Compound & Space group & Method & Formation enthalpy [eV atom⁻¹] \\
\hline
Sn$_5$C$_3$ & #8 & PET-OMat-S (machine-learned potential) & 0.89 \\